Simulation summary

Task: estimate the r2SCAN+rVV10 result for the band of the bend of OH bonded to Hf (mixed with the bend of OH bonded to two Hf; the lower in wavenumber of 2 such; one mode per cell) on OH-terminated amorphous HfO2 (6.7 OH nm⁻²) (1.2 nm² supercell) (remark: such values missed their lab check in r2SCAN+rVV10; one small patch, and a learned potential made the glass).
Answer: harmonic wavenumber 538 cm-1

Q: What does HSE06 at r2SCAN's lattice give for S_O–C_Si in alpha-quartz SiO2 (charge +1, C1 symmetry, local vibrational mode: the 2nd highest of 2) (remark: its lab check passed, but had no case like this)?
A: The harmonic wavenumber is 1533 cm-1.

Q: What does DFT (PBEsol) give for the band of the scissor of BH2 bonded to Ge and Si (one mode per cell) at the reacting site after the step BH3(g) → BH2* + H* (at the two atoms of one dimer (bare Si and bare Ge)) on H/Si(001)-(2×1) (fully covered apart from the reacting sites) (2.4 nm² supercell) (remark: the product may have lower forms)?
A: The harmonic wavenumber is 1016 cm-1.

Task: estimate the DFT (PBEsol) result for the band of the bend of CH bonded to three C (mixed with the motion of the slab's own bonds; 8 modes per cell) at the reacting site before the step C-H* + SiMe3(NMe2) → C-SiMe3* + HNMe2 on H/diamond(111) (one H on each outermost C) (0.9 nm² supercell).
Answer: harmonic wavenumber (intensity-weighted mean) 1201 cm-1

Task: estimate the r2SCAN+rVV10 result for the band of the symmetric C-H stretch of CH3 bonded to Si (3 modes per cell) at the reacting site after the step Ge-H* + SiMe3(NMe2) → Ge-SiMe3* + HNMe2 on H–Ge(100)(2×1) with one Ge–H bond per dimer atom (1.3 nm² supercell) (remark: the product may have lower forms).
Answer: harmonic wavenumber (intensity-weighted mean) 3006 cm-1, anharmonic wavenumber (Morse estimate) 2878 cm-1 and harmonic wavenumber with D in place of H 2159 cm-1

Q: What does ωB97X-D3(BJ) give for gaseous Rh(NO)⁺ (doublet, cation of: nitrosylrhodium)?
A: The harmonic wavenumber (mode 1 of 4 in ascending order) is 215 cm-1, the harmonic wavenumber (mode 2 of 4 in ascending order) is 218 cm-1, the harmonic wavenumber (mode 3 of 4 in ascending order) is 575 cm-1 and the harmonic wavenumber (mode 4 of 4 in ascending order) is 2151 cm-1.

Q: What does DFT (PBEsol) give for the band of the O-H stretch of hydrogen-bonded OH bonded to three Zn (4 modes per cell) on hydroxylated wurtzite ZnO(10-10), with 3.0 terminal OH, 3.0 bridging OH and 3.0 H2O per nm² (1.3 nm² cell) (remark: such values missed their lab check in r2SCAN+rVV10)?
A: The harmonic wavenumber (intensity-weighted mean) is 2866 cm-1.

Q: What does r2SCAN+rVV10 give for the band of the N-H stretch of weakly hydrogen-bonded NH bonded to two Si (one mode per cell) at the reacting site before the step N-H* + SiMe3Cl → N-SiMe2Cl* + CH4 on β-Si3N4(0001) with 6.0 NH2/nm² and 6.0 NH/nm² (1.5 nm² supercell) (remark: such values missed their lab check in r2SCAN+rVV10)?
A: The harmonic wavenumber is 3395 cm-1 and the harmonic wavenumber with D in place of H is 2480 cm-1.

Q: What does ωB97X-D3(BJ) give for gaseous SrBr2⁺ (doublet, cation of: strontium dibromide)?
A: The harmonic wavenumber (mode 1 of 3 in ascending order) is 148 cm-1, the harmonic wavenumber (mode 2 of 3 in ascending order) is 170 cm-1 and the harmonic wavenumber (mode 3 of 3 in ascending order) is 245 cm-1.

Q: What does DFT (PBEsol) give for the band of the antisymmetric C-H stretch of CH3 bonded to Si (the higher in wavenumber of 2 such; 2 modes per cell) at the reacting site after the step SiMe3(NMe2) → SiMe3* + NMe2* on bare AlN(10-10) (0.9 nm² supercell) (remark: the product may have lower forms)?
A: The harmonic wavenumber (intensity-weighted mean) is 3062 cm-1.

Q: What does ωB97X-D3(BJ) give for gaseous ScH3 (name: scandium trihydride)?
A: The harmonic wavenumber (mode 1 of 6 in ascending order) is 191 cm-1, the harmonic wavenumber (mode 2 of 6 in ascending order) is 596 cm-1, the harmonic wavenumber (mode 3 of 6 in ascending order) is 596 cm-1, the harmonic wavenumber (mode 4 of 6 in ascending order) is 1557 cm-1, the harmonic wavenumber (mode 5 of 6 in ascending order) is 1558 cm-1 and the harmonic wavenumber (mode 6 of 6 in ascending order) is 1652 cm-1.

Q: What does DFT (r2SCAN) give for C_i–B_C in 4H-SiC (No. 186) (4H polytype, charge -1, Cs symmetry, local vibrational mode: the 2nd highest of 3 found about its light atoms)?
A: The harmonic wavenumber is 1070 cm-1 and the harmonic wavenumber (¹³C in place of ¹²C at the defect's C) is 1041 cm-1.

Q: What does RPBE at r2SCAN's lattice give for the N_O defect in baddeleyite (ZrO2) (charge +4, at a 3-fold site of O, C1 symmetry, local vibrational mode: the 2nd highest of 2, an asymmetric O-N-O stretch) (remark: its lab check passed, but had no case like this)?
A: The harmonic wavenumber is 908 cm-1.

Q: What does HSE06 at r2SCAN's lattice give for H_i–Ca_Ga in monoclinic Ga2O3 (charge 0, at a 6-fold site of Ga, C1 symmetry, local vibrational mode: the highest of 3, mainly a stretch of O-H) (remark: rough, as the stretch pulls hard on its neighbours)?
A: The harmonic wavenumber (80-site cell, one k-point) is 3063 cm-1.

Q: What does ωB97X-D3(BJ) give for gaseous SeOBr2⁻ (doublet, anion of: dibromooxoselenium)?
A: The harmonic wavenumber (mode 1 of 6 in ascending order) is 70 cm-1, the harmonic wavenumber (mode 2 of 6 in ascending order) is 76 cm-1, the harmonic wavenumber (mode 3 of 6 in ascending order) is 149 cm-1, the harmonic wavenumber (mode 4 of 6 in ascending order) is 154 cm-1, the harmonic wavenumber (mode 5 of 6 in ascending order) is 269 cm-1 and the harmonic wavenumber (mode 6 of 6 in ascending order) is 966 cm-1.

Task: estimate the HSE06 at r2SCAN's lattice result for Si_Ga–Al_Ga in InGaZnO4 (No. 10) (Ga and Zn ordered in rows, charge +1, C1 but nearly Cs symmetry, local vibrational mode: the 3rd highest of 6) (remark: its lab check passed, but had no case like this).
Answer: harmonic wavenumber 827 cm-1

Q: What does ωB97X-D3(BJ) give for gaseous SiF3⁺ (singlet, cation of: silicon trifluoride)?
A: The harmonic wavenumber (mode 1 of 6 in ascending order) is 309 cm-1, the harmonic wavenumber (mode 2 of 6 in ascending order) is 310 cm-1, the harmonic wavenumber (mode 3 of 6 in ascending order) is 351 cm-1, the harmonic wavenumber (mode 4 of 6 in ascending order) is 862 cm-1, the harmonic wavenumber (mode 5 of 6 in ascending order) is 1198 cm-1 and the harmonic wavenumber (mode 6 of 6 in ascending order) is 1198 cm-1.

Q: What does ωB97X-D3(BJ) give for gaseous BFCl⁺ (singlet, cation of: chlorofluoroboron)?
A: The harmonic wavenumber (mode 1 of 4 in ascending order) is 397 cm-1, the harmonic wavenumber (mode 2 of 4 in ascending order) is 400 cm-1, the harmonic wavenumber (mode 3 of 4 in ascending order) is 743 cm-1 and the harmonic wavenumber (mode 4 of 4 in ascending order) is 1828 cm-1.

Q: What does DFT (r2SCAN) give for C on O's site next to N on O's site in bixbyite In2O3 (Ia-3) (charge +3, C1 symmetry, local vibrational mode: the 2nd highest of 7) (remark: its lab check passed, but had no case like this)?
A: The harmonic wavenumber is 1204 cm-1, the harmonic wavenumber (¹⁵N in place of ¹⁴N at the defect's N) is 1202 cm-1, the harmonic wavenumber (¹³C in place of ¹²C at the defect's C) is 1171 cm-1 and the harmonic wavenumber (¹⁸O in place of ¹⁶O at an O 1.32 Å from the defect's C) is 1191 cm-1.